First-principles data

| crystal | space group | case | method | mean distance to the nearest neighbour [Å] | distance between the film's outermost nuclei [Å] | shortest distance between two atoms [Å] |
|---|---|---|---|---|---|---|
| Rb2CuCl2Br2 (100) surface | Cmce | 8.1 Å film | PBEsol | 2.635 | 5.002 | 2.276 |
| Y6Zn5Al | Cmmm | (010) surface, 7.5 Å film | r2SCAN | 3.034 | 4.986 | 3.000 |
| Co2C (001) surface | Pnnm | 5.7 Å film | PBEsol | 1.842 | 4.292 | 1.810 |
| LiFeN (100) surface | Pmn2_1 | 7.1 Å film | PBEsol | 1.850 | 6.150 | 1.765 |